Relaxed structures from a DFT study of an adatom of B on free-standing monolayer 2H-MoTe2

They can include metastable forms and reference structures, such as a clean host or a free molecule. Learned potentials proposed many of the starting structures, and made any amorphous part.

A slab (BMo36Te72, charge +1), relaxed in HSE06:
109
Lattice="21.0747 0 0 -10.5374 18.2512 0 0 0 20" pbc="T T F"
Te 0.002 2.025 8.097
Te 3.508 2.026 8.101
Te 7.023 2.033 8.08
Te 10.539 2.03 8.072
Te 14.055 2.033 8.082
Te 17.571 2.025 8.101
Te -1.756 5.044 8.109
Te 1.759 5.043 8.108
Te 5.272 5.067 8.08
Te 8.784 5.072 8.067
Te 12.294 5.072 8.066
Te 15.806 5.066 8.08
Te -3.511 8.108 8.076
Te 0.002 8.096 8.086
Te 3.514 8.108 8.077
Te 7.027 8.113 8.072
Te 10.539 8.112 8.066
Te 14.05 8.113 8.073
Te -5.272 11.158 8.076
Te -1.757 11.154 8.081
Te 1.761 11.154 8.08
Te 5.275 11.158 8.077
Te 8.788 11.156 8.082
Te 12.29 11.156 8.08
Te -7.048 14.209 8.109
Te -3.526 14.206 8.087
Te 0.002 14.2 8.08
Te 3.529 14.206 8.089
Te 7.051 14.21 8.11
Te 10.539 14.205 8.101
Te -8.784 17.242 8.098
Te -1.759 17.241 8.077
Te 1.763 17.241 8.077
Te 8.785 17.24 8.099
Te -5.291 17.254 8.108
Te 5.294 17.254 8.11
Mo 0 0.001 9.852
Mo 3.502 0.041 9.909
Mo 7.031 0.012 9.872
Mo 10.54 0.003 9.862
Mo 14.046 0.01 9.873
Mo 17.576 0.042 9.911
Mo 1.786 3.012 9.909
Mo 5.27 3.044 9.88
Mo 8.784 3.049 9.86
Mo 15.809 3.044 9.88
Mo 19.292 3.012 9.909
Mo 12.293 3.05 9.861
Mo 0.002 6.07 9.885
Mo 3.525 6.084 9.872
Mo 7.032 6.084 9.86
Mo 10.54 6.086 9.856
Mo 14.045 6.083 9.86
Mo 17.552 6.085 9.872
Mo -5.267 9.127 9.862
Mo -1.757 9.12 9.867
Mo 1.759 9.121 9.867
Mo 5.272 9.127 9.862
Mo 8.787 9.122 9.861
Mo 12.29 9.123 9.861
Mo -3.518 12.17 9.867
Mo 0.002 12.169 9.865
Mo 3.52 12.169 9.868
Mo 7.031 12.16 9.873
Mo 10.54 12.17 9.88
Mo 14.046 12.158 9.872
Mo -5.28 15.219 9.886
Mo -1.759 15.215 9.867
Mo 1.761 15.216 9.868
Mo 5.285 15.219 9.887
Mo 8.824 15.201 9.911
Mo 12.254 15.202 9.909
Te 10.539 2.033 11.648
Te 8.788 5.075 11.649
Te 7.029 8.111 11.648
Te 14.048 8.111 11.647
Te 3.547 2.049 11.708
Te 7.042 2.039 11.659
Te 14.035 2.039 11.659
Te 17.531 2.049 11.709
Te -1.775 5.086 11.666
Te 1.777 5.086 11.667
Te 5.286 5.08 11.659
Te 12.289 5.075 11.65
Te 15.792 5.081 11.66
Te -3.516 8.118 11.656
Te 0.001 8.115 11.66
Te 3.519 8.118 11.655
Te 10.539 8.106 11.65
Te -5.266 11.148 11.656
Te 5.269 11.147 11.657
Te 8.783 11.136 11.659
Te 12.295 11.136 11.66
Te -1.756 11.154 11.651
Te 1.758 11.154 11.653
Te -7.02 14.172 11.667
Te -3.51 14.196 11.66
Te 0.001 14.198 11.653
Te 3.512 14.196 11.661
Te 7.024 14.172 11.669
Te 10.54 14.159 11.709
Te -5.245 17.249 11.667
Te -1.748 17.241 11.655
Te 1.75 17.241 11.657
Te 5.248 17.249 11.669
Te 0.002 2.169 11.84
Te -8.659 17.169 11.84
Te 8.662 17.169 11.842
B 0.002 0.001 11.934

A slab (BMo36Te72, net moment 1 μB), relaxed in HSE06:
109
Lattice="21.0747 0 0 -10.5374 18.2512 0 0 0 20" pbc="T T F"
Te 3.497 2.02 8.145
Te 7.016 2.029 8.109
Te 10.532 2.027 8.099
Te 14.051 2.029 8.109
Te 17.566 2.036 8.111
Te -0.006 2.067 8.064
Te -1.758 5.056 8.128
Te 1.757 5.05 8.132
Te 5.265 5.063 8.108
Te 8.777 5.068 8.098
Te 12.29 5.069 8.092
Te 15.803 5.072 8.096
Te -3.511 8.111 8.098
Te 0 8.101 8.108
Te 3.509 8.107 8.105
Te 7.021 8.109 8.099
Te 10.535 8.11 8.093
Te 14.049 8.112 8.098
Te -5.269 11.156 8.098
Te -1.758 11.153 8.104
Te 1.756 11.152 8.103
Te 5.266 11.151 8.098
Te 8.783 11.155 8.109
Te 12.294 11.151 8.096
Te -7.038 14.202 8.128
Te -3.522 14.202 8.108
Te -0.003 14.197 8.103
Te 3.52 14.201 8.113
Te 7.03 14.19 8.103
Te 10.546 14.195 8.111
Te -8.751 17.214 8.065
Te -5.286 17.248 8.132
Te -1.763 17.237 8.105
Te 1.752 17.237 8.098
Te 5.267 17.245 8.103
Te 8.743 17.215 8.083
Mo 0.028 0.018 9.732
Mo 3.5 0.007 9.933
Mo 7.031 0.007 9.899
Mo 10.536 -0.001 9.888
Mo 17.525 0.044 9.898
Mo 1.755 3.028 9.933
Mo 5.269 3.043 9.907
Mo 8.779 3.043 9.889
Mo 12.286 3.047 9.884
Mo 19.307 3.023 9.917
Mo 15.81 3.056 9.894
Mo 0.001 6.083 9.907
Mo 3.521 6.087 9.899
Mo 7.024 6.082 9.888
Mo 10.537 6.084 9.881
Mo 14.045 6.081 9.882
Mo 17.546 6.091 9.891
Mo -5.266 9.128 9.884
Mo -1.757 9.122 9.889
Mo 1.753 9.125 9.892
Mo 5.267 9.126 9.888
Mo 8.781 9.118 9.884
Mo 12.289 9.124 9.883
Mo -3.517 12.169 9.89
Mo 0.001 12.169 9.889
Mo 3.514 12.162 9.89
Mo 7.014 12.164 9.891
Mo 10.551 12.165 9.895
Mo 14.047 12.151 9.891
Mo -5.27 15.212 9.907
Mo -1.759 15.208 9.892
Mo 1.752 15.214 9.89
Mo 5.285 15.219 9.897
Mo 8.801 15.155 9.898
Mo 12.271 15.21 9.917
Mo 3.503 18.245 9.891
Te 3.523 2.035 11.712
Te 7.034 2.033 11.687
Te 10.536 2.029 11.673
Te 14.041 2.033 11.67
Te 17.541 2.042 11.704
Te -1.776 5.083 11.681
Te 1.769 5.091 11.692
Te 5.277 5.076 11.687
Te 8.784 5.072 11.673
Te 12.289 5.072 11.672
Te 15.793 5.08 11.681
Te -3.517 8.117 11.677
Te -0.003 8.117 11.685
Te 3.513 8.119 11.68
Te 7.025 8.111 11.673
Te 10.536 8.108 11.672
Te 14.048 8.111 11.666
Te -5.267 11.148 11.677
Te 5.265 11.148 11.68
Te 8.781 11.144 11.67
Te 12.296 11.138 11.682
Te -1.757 11.154 11.673
Te 1.755 11.155 11.677
Te -7.024 14.173 11.681
Te -3.51 14.191 11.685
Te 0 14.195 11.677
Te 3.515 14.197 11.672
Te 7.022 14.178 11.686
Te 10.538 14.17 11.704
Te -5.245 17.239 11.692
Te -1.75 17.236 11.68
Te 1.749 17.237 11.68
Te 5.252 17.244 11.686
Te 8.725 17.205 11.733
B 0.098 0.058 11.825
Te -0.006 2.208 11.936
Te -8.63 17.144 11.935

A slab (BMo36Te72, charge -1, net moment 2 μB), relaxed in HSE06:
109
Lattice="21.0747 0 0 -10.5374 18.2512 0 0 0 20" pbc="T T F"
Te 0.007 2.124 8.079
Te -8.699 17.198 8.084
Te 8.69 17.184 8.068
Te 3.516 2.03 8.179
Te 7.028 2.028 8.17
Te 10.54 2.027 8.169
Te 14.051 2.028 8.168
Te 17.567 2.03 8.176
Te -1.759 5.079 8.171
Te 1.765 5.08 8.172
Te 5.271 5.073 8.169
Te 8.783 5.071 8.167
Te 12.296 5.071 8.165
Te 15.809 5.072 8.167
Te -3.508 8.118 8.167
Te 0.002 8.112 8.173
Te 3.512 8.118 8.169
Te 7.024 8.115 8.169
Te 10.54 8.114 8.165
Te 14.055 8.115 8.17
Te -5.262 11.155 8.167
Te -1.754 11.156 8.172
Te 1.755 11.155 8.17
Te 5.264 11.153 8.166
Te 8.781 11.155 8.169
Te 12.297 11.156 8.168
Te -7.019 14.19 8.172
Te -3.512 14.198 8.174
Te 0 14.195 8.17
Te 3.512 14.196 8.172
Te 7.019 14.184 8.168
Te 10.541 14.199 8.177
Te -5.257 17.24 8.172
Te -1.752 17.235 8.169
Te 1.753 17.234 8.166
Te 5.256 17.238 8.167
Mo 10.52 18.248 9.629
Mo 3.54 0.013 9.958
Mo 7.04 0 9.957
Mo 14.036 -0.002 9.954
Mo 17.539 0.009 9.95
Mo 5.277 3.048 9.957
Mo 8.785 3.044 9.953
Mo 12.294 3.045 9.952
Mo 15.805 3.046 9.954
Mo 1.78 3.06 9.957
Mo 19.305 3.056 9.954
Mo -3.516 6.098 9.955
Mo 0.003 6.089 9.96
Mo 3.52 6.098 9.957
Mo 7.028 6.087 9.954
Mo 10.541 6.086 9.951
Mo 14.051 6.085 9.953
Mo -5.262 9.13 9.955
Mo -1.754 9.129 9.958
Mo 1.757 9.13 9.958
Mo 5.266 9.13 9.955
Mo 8.784 9.125 9.953
Mo 12.295 9.126 9.953
Mo -7.015 12.158 9.956
Mo -3.509 12.168 9.958
Mo 0.002 12.169 9.958
Mo 3.511 12.166 9.957
Mo 7.016 12.157 9.954
Mo 10.539 12.165 9.955
Mo -5.265 15.211 9.961
Mo -1.752 15.209 9.958
Mo 1.754 15.209 9.957
Mo 5.266 15.208 9.957
Mo 8.777 15.184 9.951
Mo 12.298 15.19 9.956
Mo 0.002 18.248 9.955
Te 3.518 2.032 11.742
Te 7.032 2.032 11.742
Te 10.541 2.029 11.738
Te 14.049 2.03 11.739
Te 17.564 2.028 11.737
Te -1.764 5.081 11.741
Te 1.768 5.084 11.744
Te 5.275 5.075 11.743
Te 8.785 5.072 11.738
Te 12.295 5.072 11.738
Te 15.805 5.072 11.741
Te -3.511 8.117 11.745
Te 0.002 8.114 11.746
Te 3.514 8.119 11.745
Te 7.027 8.115 11.738
Te 10.54 8.113 11.739
Te 14.053 8.113 11.737
Te -5.263 11.153 11.746
Te -1.754 11.155 11.744
Te 1.756 11.156 11.745
Te 5.265 11.153 11.745
Te 8.782 11.152 11.74
Te 12.295 11.152 11.741
Te -7.02 14.183 11.743
Te -3.51 14.197 11.746
Te 0.002 14.195 11.745
Te 3.513 14.196 11.743
Te 7.019 14.182 11.74
Te 10.537 14.197 11.739
Te -5.251 17.242 11.746
Te -1.75 17.236 11.745
Te 1.754 17.236 11.745
Te 5.255 17.24 11.74
B 0.003 0.001 11.755
Te 0.004 2.168 11.929
Te -8.657 17.172 11.932
Te 8.662 17.169 11.917

A slab (BMo36Te72, charge +2, net moment 1 μB), relaxed in rev-vdW-DF2:
109
Lattice="21.2289 0 0 -10.6145 18.3848 0 0 0 20" pbc="T T F"
Te 7.073 2.049 8.031
Te 10.614 2.046 8.019
Te 14.156 2.049 8.031
Te 5.311 5.1 8.031
Te 8.848 5.108 8.013
Te 12.381 5.108 8.012
Te 15.917 5.1 8.031
Te -3.54 8.164 8.026
Te 0 8.151 8.038
Te 3.54 8.163 8.025
Te 7.079 8.168 8.019
Te 10.615 8.168 8.012
Te 14.15 8.169 8.02
Te -5.314 11.236 8.026
Te -1.773 11.232 8.03
Te 1.772 11.232 8.028
Te 5.313 11.235 8.024
Te 8.853 11.234 8.03
Te 12.377 11.234 8.031
Te -3.554 14.308 8.038
Te 0 14.303 8.028
Te 3.554 14.307 8.037
Te -1.773 17.368 8.025
Te 1.773 17.368 8.024
Te 0 2.043 8.073
Te 3.533 2.039 8.054
Te 17.697 2.039 8.052
Te -1.774 5.082 8.064
Te 1.774 5.081 8.063
Te -7.099 14.307 8.064
Te 7.1 14.307 8.061
Te 10.615 14.305 8.052
Te -8.844 17.362 8.072
Te -5.326 17.379 8.064
Te 5.326 17.379 8.061
Te 8.845 17.363 8.072
Mo 0.001 -0.001 9.847
Mo 7.084 0.013 9.848
Mo 10.615 0.004 9.834
Mo 14.145 0.013 9.847
Mo 8.848 3.072 9.833
Mo 12.381 3.073 9.833
Mo 3.554 6.127 9.848
Mo 7.085 6.125 9.833
Mo 10.615 6.128 9.827
Mo 14.143 6.125 9.833
Mo 17.674 6.127 9.848
Mo -1.773 9.183 9.841
Mo 1.773 9.183 9.84
Mo 5.312 9.189 9.834
Mo 8.852 9.185 9.832
Mo 12.377 9.185 9.833
Mo 15.918 9.189 9.835
Mo 7.084 12.242 9.847
Mo 14.145 12.242 9.848
Mo -3.547 12.256 9.841
Mo 0 12.256 9.837
Mo 3.547 12.255 9.839
Mo -1.774 15.327 9.84
Mo 1.774 15.328 9.839
Mo 3.524 0.036 9.895
Mo 17.704 0.037 9.893
Mo 1.794 3.033 9.895
Mo 19.434 3.032 9.895
Mo 5.305 3.062 9.859
Mo 15.925 3.062 9.858
Mo 0 6.109 9.863
Mo 10.615 12.259 9.858
Mo -5.322 15.329 9.862
Mo 5.323 15.329 9.86
Mo 8.885 15.313 9.893
Mo 12.344 15.313 9.894
Te 10.615 2.048 11.645
Te 8.854 5.111 11.647
Te 12.375 5.111 11.647
Te 7.082 8.167 11.645
Te 10.614 8.161 11.647
Te 14.147 8.167 11.645
Te -1.77 11.234 11.648
Te 1.77 11.234 11.648
Te 0 14.3 11.648
Te 3.578 2.065 11.713
Te 7.099 2.054 11.66
Te 14.131 2.054 11.658
Te 17.651 2.065 11.713
Te -1.795 5.134 11.671
Te 1.795 5.134 11.671
Te 5.329 5.119 11.66
Te 15.9 5.119 11.659
Te -3.547 8.178 11.655
Te 0 8.174 11.658
Te 3.547 8.178 11.654
Te -5.305 11.223 11.655
Te 5.305 11.223 11.653
Te 8.845 11.21 11.658
Te 12.384 11.21 11.659
Te -7.064 14.262 11.671
Te -3.534 14.296 11.658
Te 3.535 14.296 11.655
Te 7.064 14.262 11.669
Te 10.614 14.252 11.713
Te -5.27 17.371 11.671
Te -1.757 17.367 11.654
Te 1.758 17.366 11.653
Te 5.27 17.37 11.67
Te 0 2.183 11.809
Te -8.722 17.291 11.809
Te 8.722 17.291 11.807
B 0 -0.001 11.988

A slab (BMo36Te72, charge +1), relaxed in rev-vdW-DF2:
109
Lattice="21.2289 0 0 -10.6145 18.3848 0 0 0 20" pbc="T T F"
Te 10.614 2.044 8.047
Te 8.846 5.107 8.042
Te 12.383 5.107 8.042
Te 7.077 8.17 8.047
Te 10.614 8.17 8.042
Te 14.152 8.17 8.048
Te 0 2.04 8.076
Te 3.529 2.037 8.079
Te 7.071 2.046 8.057
Te 14.158 2.047 8.057
Te 17.7 2.037 8.078
Te -1.769 5.08 8.087
Te 1.768 5.08 8.087
Te 5.307 5.1 8.057
Te 15.921 5.1 8.058
Te -3.538 8.164 8.054
Te -0.001 8.154 8.064
Te 3.537 8.164 8.053
Te -5.313 11.238 8.054
Te -1.772 11.233 8.057
Te 1.771 11.232 8.056
Te 5.312 11.237 8.052
Te 8.851 11.237 8.056
Te 12.378 11.237 8.057
Te -7.099 14.312 8.086
Te -3.552 14.307 8.063
Te -0.001 14.302 8.056
Te 3.551 14.307 8.062
Te 7.099 14.312 8.084
Te 10.615 14.31 8.077
Te -8.848 17.365 8.075
Te -5.33 17.376 8.086
Te -1.775 17.366 8.053
Te 1.774 17.366 8.052
Te 5.33 17.376 8.085
Te 8.848 17.365 8.075
Mo 0 0 9.851
Mo 3.523 0.035 9.909
Mo 7.081 0.01 9.872
Mo 10.615 0.002 9.86
Mo 14.148 0.009 9.871
Mo 17.705 0.035 9.908
Mo 1.793 3.033 9.91
Mo 19.436 3.033 9.91
Mo 5.305 3.062 9.88
Mo 8.847 3.07 9.859
Mo 12.382 3.07 9.859
Mo 15.924 3.062 9.88
Mo 0 6.115 9.886
Mo 3.549 6.126 9.872
Mo 7.082 6.126 9.859
Mo 10.614 6.128 9.854
Mo 14.146 6.126 9.86
Mo 17.679 6.127 9.873
Mo -1.772 9.186 9.867
Mo 1.771 9.186 9.866
Mo 5.309 9.191 9.86
Mo 8.849 9.187 9.858
Mo 12.378 9.188 9.859
Mo 15.92 9.191 9.861
Mo 7.082 12.247 9.87
Mo 14.146 12.247 9.872
Mo -3.545 12.258 9.867
Mo 0 12.256 9.864
Mo 3.544 12.257 9.865
Mo 10.614 12.259 9.879
Mo -5.318 15.326 9.885
Mo -1.774 15.325 9.866
Mo 1.773 15.325 9.865
Mo 5.318 15.326 9.884
Mo 8.883 15.315 9.907
Mo 12.345 15.315 9.908
Te 10.614 2.046 11.669
Te 3.568 2.059 11.732
Te 7.091 2.051 11.681
Te 14.137 2.051 11.681
Te 17.66 2.059 11.732
Te -1.789 5.123 11.69
Te 1.788 5.123 11.691
Te 5.323 5.115 11.681
Te 8.851 5.11 11.67
Te 12.377 5.11 11.671
Te 15.906 5.115 11.682
Te -3.545 8.175 11.678
Te 0 8.174 11.684
Te 3.544 8.175 11.677
Te 7.08 8.169 11.669
Te 10.614 8.164 11.67
Te 14.148 8.169 11.67
Te -5.307 11.227 11.678
Te -1.77 11.234 11.674
Te 1.77 11.234 11.673
Te 5.306 11.227 11.676
Te 8.845 11.217 11.68
Te 12.382 11.218 11.681
Te -7.071 14.274 11.689
Te -3.535 14.297 11.683
Te 0 14.3 11.673
Te 3.535 14.297 11.681
Te 7.071 14.274 11.688
Te 10.614 14.264 11.731
Te -5.283 17.371 11.69
Te -1.762 17.366 11.677
Te 1.762 17.366 11.676
Te 5.283 17.37 11.689
Te 0 2.183 11.86
Te -8.723 17.291 11.861
Te 8.722 17.291 11.86
B -0.001 -0.002 11.958

A slab (BMo36Te72, net moment 1 μB), relaxed in rev-vdW-DF2:
109
Lattice="21.2289 0 0 -10.6145 18.3848 0 0 0 20" pbc="T T F"
Te -0.013 2.074 8.031
Te -8.829 17.337 8.04
Te 3.512 2.031 8.112
Te 7.061 2.041 8.074
Te 10.611 2.042 8.066
Te 14.162 2.046 8.079
Te 17.703 2.049 8.083
Te -1.768 5.089 8.105
Te 1.765 5.084 8.105
Te 5.298 5.098 8.072
Te 8.84 5.104 8.064
Te 12.382 5.106 8.06
Te 15.922 5.107 8.066
Te -3.535 8.169 8.069
Te 0.001 8.163 8.075
Te 3.534 8.17 8.07
Te 7.072 8.168 8.066
Te 10.613 8.169 8.059
Te 14.154 8.171 8.068
Te -5.308 11.238 8.068
Te -1.769 11.236 8.074
Te 1.772 11.236 8.071
Te 5.31 11.237 8.066
Te 8.85 11.238 8.076
Te 12.383 11.233 8.066
Te -7.09 14.306 8.097
Te -3.546 14.305 8.075
Te 0.002 14.302 8.07
Te 3.552 14.308 8.08
Te 7.093 14.305 8.076
Te 10.623 14.301 8.077
Te -5.328 17.372 8.098
Te -1.772 17.363 8.069
Te 1.773 17.366 8.066
Te 5.323 17.375 8.077
Te 8.85 17.363 8.087
Mo 0.064 0.049 9.768
Mo 7.085 0.002 9.885
Mo 10.616 -0.001 9.876
Mo 17.671 0.046 9.899
Mo 1.735 3.037 9.923
Mo 19.46 3.035 9.918
Mo 5.301 3.066 9.894
Mo 8.841 3.063 9.876
Mo 12.378 3.069 9.874
Mo 15.932 3.079 9.889
Mo 0 6.134 9.9
Mo 3.548 6.136 9.887
Mo 7.072 6.124 9.876
Mo 10.615 6.128 9.871
Mo 14.149 6.124 9.875
Mo 17.674 6.134 9.886
Mo -5.304 9.195 9.876
Mo -1.767 9.19 9.882
Mo 1.767 9.193 9.882
Mo 5.306 9.195 9.877
Mo 8.847 9.185 9.874
Mo 12.378 9.19 9.874
Mo 14.149 12.242 9.883
Mo -3.541 12.259 9.881
Mo 0.004 12.26 9.879
Mo 3.544 12.255 9.879
Mo 7.073 12.257 9.881
Mo 10.628 12.255 9.887
Mo -5.307 15.322 9.896
Mo -1.769 15.321 9.881
Mo 1.77 15.328 9.879
Mo 5.328 15.333 9.889
Mo 8.877 15.276 9.897
Mo 12.356 15.319 9.91
Mo -7.106 18.377 9.917
Mo 3.538 18.381 9.882
Te 3.541 2.045 11.72
Te 7.079 2.046 11.694
Te 10.612 2.044 11.684
Te 14.147 2.049 11.684
Te 17.672 2.059 11.73
Te -1.786 5.123 11.696
Te 1.782 5.125 11.7
Te 5.312 5.111 11.698
Te 8.846 5.107 11.682
Te 12.379 5.108 11.685
Te 15.909 5.117 11.699
Te -3.541 8.178 11.692
Te 0 8.181 11.702
Te 3.54 8.181 11.693
Te 7.076 8.169 11.683
Te 10.613 8.166 11.685
Te 14.15 8.17 11.68
Te -5.305 11.231 11.691
Te -1.767 11.238 11.687
Te 1.772 11.239 11.689
Te 5.308 11.232 11.691
Te 8.847 11.225 11.684
Te 12.385 11.219 11.696
Te -7.072 14.278 11.695
Te -3.533 14.297 11.698
Te 0.004 14.302 11.689
Te 3.544 14.303 11.686
Te 7.077 14.285 11.701
Te 10.619 14.27 11.728
Te -5.287 17.365 11.7
Te -1.761 17.362 11.692
Te 1.766 17.366 11.691
Te 5.295 17.371 11.702
Te 8.785 17.328 11.769
B 0.077 0.065 11.886
Te -8.707 17.274 11.928
Te -0.007 2.231 11.969

A slab (BMo36Te72, charge -1, net moment 2 μB), relaxed in rev-vdW-DF2:
109
Lattice="21.2289 0 0 -10.6145 18.3848 0 0 0 20" pbc="T T F"
Te 3.528 2.038 8.125
Te 7.07 2.041 8.11
Te 10.617 2.039 8.112
Te 14.162 2.036 8.117
Te 17.704 2.032 8.132
Te 0.002 2.089 8.054
Te -1.769 5.097 8.124
Te 1.77 5.098 8.122
Te 5.302 5.103 8.11
Te 8.845 5.106 8.106
Te 12.388 5.104 8.108
Te 15.93 5.098 8.114
Te -3.536 8.171 8.108
Te -0.001 8.164 8.115
Te 3.535 8.172 8.11
Te 7.074 8.174 8.112
Te 10.615 8.175 8.107
Te 14.155 8.172 8.112
Te -5.306 11.237 8.107
Te -1.77 11.235 8.112
Te 1.769 11.235 8.114
Te 5.304 11.237 8.112
Te 8.844 11.246 8.115
Te 12.38 11.245 8.113
Te -7.085 14.304 8.122
Te -3.544 14.302 8.114
Te 0 14.299 8.113
Te 3.543 14.302 8.121
Te 7.081 14.304 8.128
Te 10.611 14.315 8.129
Te -8.805 17.342 8.054
Te 8.804 17.339 8.061
Te -5.314 17.369 8.12
Te -1.769 17.361 8.109
Te 1.77 17.36 8.112
Te 5.314 17.366 8.128
Mo 0.002 0.002 9.701
Mo 3.535 0.001 9.933
Mo 7.085 -0.001 9.92
Mo -1.763 3.059 9.937
Mo 1.768 3.06 9.935
Mo 5.309 3.065 9.922
Mo 8.844 3.064 9.916
Mo 12.387 3.063 9.919
Mo 15.924 3.061 9.929
Mo -3.54 6.137 9.923
Mo 0 6.127 9.929
Mo 3.542 6.136 9.921
Mo 7.076 6.127 9.916
Mo 10.616 6.129 9.913
Mo 14.155 6.125 9.918
Mo -5.302 9.195 9.918
Mo -1.77 9.192 9.921
Mo 1.768 9.192 9.922
Mo 5.302 9.195 9.92
Mo 8.847 9.195 9.918
Mo 12.382 9.195 9.917
Mo 7.066 12.25 9.926
Mo -7.07 12.25 9.921
Mo -3.539 12.256 9.92
Mo -0.001 12.256 9.921
Mo 3.537 12.255 9.925
Mo 10.613 12.259 9.927
Mo -8.848 15.327 9.935
Mo -5.308 15.322 9.927
Mo -1.77 15.32 9.921
Mo 1.767 15.32 9.925
Mo 5.307 15.32 9.936
Mo 8.846 15.324 9.941
Mo -0.001 18.379 9.92
Mo 3.528 18.38 9.927
Mo 7.08 18.382 9.942
Te 3.543 2.045 11.742
Te 7.078 2.045 11.729
Te 10.614 2.042 11.723
Te 14.152 2.043 11.734
Te 17.693 2.043 11.747
Te -1.775 5.116 11.735
Te 1.778 5.116 11.735
Te 5.31 5.107 11.73
Te 8.846 5.107 11.723
Te 12.384 5.107 11.725
Te 15.922 5.107 11.732
Te -3.539 8.177 11.733
Te -0.001 8.171 11.734
Te 3.537 8.174 11.733
Te 7.076 8.171 11.723
Te 10.615 8.172 11.724
Te 14.154 8.172 11.722
Te -5.303 11.233 11.732
Te -1.771 11.235 11.729
Te 1.766 11.234 11.731
Te 5.301 11.23 11.737
Te 8.845 11.234 11.732
Te 12.384 11.235 11.73
Te -7.072 14.289 11.733
Te -3.539 14.299 11.732
Te -0.004 14.298 11.731
Te 3.534 14.297 11.738
Te 7.071 14.287 11.742
Te 10.616 14.299 11.745
Te -5.295 17.366 11.733
Te -1.767 17.361 11.732
Te 1.761 17.36 11.737
Te 5.294 17.364 11.743
B 0.005 0.003 11.841
Te 0.004 2.185 11.943
Te -8.72 17.294 11.941
Te 8.727 17.293 11.946
